Calculated properties

1. monoclinic HfO2(001) on amorphous SiO2, O atom (bonded to 3 Hf at 2.02 to 2.18 Å; 2.5 Å from the defect's centre; 3.2 Å into the monoclinic HfO2 from the interface) at an O vacancy (charge 0; 1.8 Å into the monoclinic HfO2 from the interface) in a stack: HSE06 (remark: one small model of the interface) ground-state intrinsic atomic orbital (IAO) charge on the oxygen atom -0.74 e
2. SiO$_2$/Si(001) (model 3), O atom (bonded to 2 Si at 1.63 to 1.64 Å with an angle of 131°; 3.5 Å from the defect's centre; 1.7 Å into the Si from the interface) at a Si dangling bond (backed by three Si, a model of the Pb1 centre) (charge -1; 0.7 Å into the Si from the interface) in a stack: HSE06 (remark: one small model of the interface) ground-state intrinsic atomic orbital (IAO) charge on the oxygen atom -0.92 e
3. Al2SiO5 on GaN(0001), O atom (bonded to 2 Al at 1.67 to 1.68 Å with an angle of 150°; 3.3 Å into the amorphous Al2SiO5 from the interface at the Ga face (0001) of GaN) in a stack: HSE06 (remark: one small model of the interface) ground-state intrinsic atomic orbital (IAO) charge on the oxygen atom -0.93 e
4. Si(001)/nitrided SiO$_2$/HfO$_2$ stack, O atom (bonded to 2 Si at 1.66 to 1.68 Å and 1 Hf at 2.71 Å; 2.3 Å into the amorphous SiO2 from the SiO2/HfO2 interface nearest the channel's upper face) in a stack: HSE06 (remark: one small model of the interface) ground-state intrinsic atomic orbital (IAO) charge on the oxygen atom -0.90 e
5. SiO2 on the polar faces of 4H-SiC, O atom (bonded to 2 Si at 1.58 to 1.84 Å with an angle of 115°; 1.8 Å from the defect's centre; 3.0 Å into the amorphous SiO2 from the interface at the Si face (0001) of 4H-SiC) at a Si dangling bond (backed by three O) (charge -1; 4.7 Å into the amorphous SiO2 from the interface at the Si face (0001) of 4H-SiC) in a stack: HSE06 (remark: one small model of the interface) ground-state intrinsic atomic orbital (IAO) charge on the oxygen atom -0.92 e
6. simulation model 2 of a non-crystalline SiO$_2$ layer over non-crystalline InGaZnO$_4$, O atom (bonded to 1 Si at 1.65 Å and 2 In at 2.14 to 2.17 Å; 0.4 Å into the amorphous SiO2 from the interface) in a stack: HSE06 (remark: one small model of the interface) ground-state intrinsic atomic orbital (IAO) charge on the oxygen atom -0.87 e
7. amorphous Y$_2$O$_3$/amorphous SiO$_2$ heterostructure, O atom (bonded to 2 Si at 1.64 Å and 1 Y at 2.52 Å; 1.3 Å into the amorphous SiO2 from the interface) in a stack: HSE06 (remark: one small model of the interface) ground-state intrinsic atomic orbital (IAO) charge on the oxygen atom -0.89 e
8. orthorhombic Hf$_{0.5}$Zr$_{0.5}$O$_2$(100) film on an amorphous SiO$_2$ substrate, O atom (bonded to 1 Si at 1.67 Å, 1 Hf at 2.14 Å and 1 Zr at 2.19 Å; 2.1 Å from the defect's centre; 0.5 Å into the orthorhombic Hf0.5Zr0.5O2 from the interface) at an O vacancy (charge +2; 0.3 Å into the orthorhombic Hf0.5Zr0.5O2 from the interface) in a stack: HSE06 (remark: one small model of the interface; the alloy is an ordered stand-in; includes a wider rearrangement of the stack; atoms move off their sites; the defect has rebonded away from its first site) ground-state intrinsic atomic orbital (IAO) charge on the oxygen atom -0.87 e
9. amorphous Al$_2$O$_3$/amorphous InGaZnO$_4$ heterostructure, O atom (bonded to 3 Al at 1.76 to 1.89 Å; 2.7 Å from the defect's centre; 2.4 Å into the amorphous Al2O3 from the interface) at an O vacancy (charge +2; 2.0 Å into the amorphous Al2O3 from the interface) in a stack: HSE06 (remark: one small model of the interface; includes a wider rearrangement of the stack) ground-state intrinsic atomic orbital (IAO) charge on the oxygen atom -0.90 e
10. SiO2 on Si0.75Ge0.25(110) strained to Si, O atom (bonded to 3 Si at 1.77 to 1.81 Å; 1.8 Å from the defect's centre; 3.7 Å into the amorphous SiO2 from the interface) at a Si dangling bond (backed by three O) (charge +1; 4.0 Å into the amorphous SiO2 from the interface) in a stack: HSE06 (remark: one small model of the interface; atoms move off their sites) ground-state intrinsic atomic orbital (IAO) charge on the oxygen atom -0.83 e
11. a-HfO$_2$-coated MoS$_2$ monolayer, O atom (bonded to 1 H at 0.97 Å and 2 Hf at 2.10 to 2.17 Å; bonded to the added H; 1.1 Å into the amorphous HfO2 from the interface) at interstitial H (charge +1; 0.2 Å into the amorphous HfO2 from the interface) in a stack: HSE06 on HSE06+D3(BJ) geometries (remark: one small model of the interface) ground-state intrinsic atomic orbital (IAO) charge on the oxygen atom -0.77 e
12. amorphous HfO2 on amorphous Al2O3, O atom (bonded to 2 Al at 1.74 to 2.12 Å and 1 Hf at 1.99 Å; 0.5 Å into the amorphous Al2O3 from the interface) in a stack: HSE06 (remark: one small model of the interface) ground-state intrinsic atomic orbital (IAO) charge on the oxygen atom -0.81 e